First-principles data

Al(NMe2)3 adsorbed on bare CoSi2(111), ending in a Si-Co-Si trilayer, coverage 0.91 per nm², intact by vdW-DF2 → shortest Al-Co bond length between adsorbate and surface 2.49 angstrom
InGaZnO4 in the amorphous state, O atom (bonded to 2 In and 1 Ga; 3.61 Å from the defect) at an O vacancy (charge +2; the missing O was bonded to 2 In and 1 Zn; nearest metals In at 2.2 Å, Ga at 2.4 Å, Zn at 2.7 Å, Ga at 3.0 Å and In at 3.0 Å) by LAK on r2SCAN geometries (remark: such values missed their lab check; a learned potential made the glass; the sign means little, as η is near 1) → oxygen-17 quadrupolar coupling C_Q 3.84 MHz